Computed values

formula & system & functional & remark & result \\
\hline
(101) face of alpha-cristobalite SiO$_{2}$ carrying 4.9 hydroxyls per square nanometre as single silanols & C atom (in C7H12NZr; bonded to H, 2 C and Zr; one of 5 alike) of the adsorbed product of the step O-Zr(C5H5)(NMe2)2* → O-ZrH(C5H5)(NMe2)* + MeN=CH2 (earlier: ZrCp(NMe2)3 binds at O-H and loses NMe2 as HNMe2), 0.61 nm⁻² coverage & PBEsol ΔSCF on r2SCAN+rVV10 geometries & its lab check passed, but had no case like this; the product may have lower forms & binding energy E$_{b}$ of the carbon 1s level with respect to the vacuum level of the surface without adsorbates (calibrated to one measured line) 290.42 eV \\
amorphous-phase InGaZnO$_{4}$ & O atom (bonded to 2 In, 1 Ga and 1 Zn; 3.54 Å from the defect) at an O vacancy (charge 0; the missing O was bonded to 3 In and 1 Zn; nearest metals In at 1.3 Å, In at 2.1 Å, Zn at 2.2 Å, In at 2.9 Å and Ga at 3.0 Å) & HSE06 on r2SCAN geometries & such values missed their lab check; a learned potential made the glass & C_Q(¹⁷O) 1.70 MHz \\